## interstitial H near the interface of monoclinic HfO2(001) on amorphous SiO2, 0.6 Å into the monoclinic HfO2 from interface 2, bonded to 1 O at charge +2, bonded to 1 Hf + 1 Si at charge -1
DFT (r2SCAN) results
remark: one site in one model; its depth differs with its charge; the same calculation in HSE06 missed its lab check
(+1/-1) charge transition level above the VBM of monoclinic HfO2: 3.30 eV